SiH4* dissociation to SiH3* + H* on Br/Mo(110) with 3.6 Br atoms/nm², in-plane cell area 1.12 nm² / RPBE//rev-vdW-DF2 (remark: the clean surface's value is doubtful) / TS energy shift, covered minus clean surface, gas-referenced 0.45 eV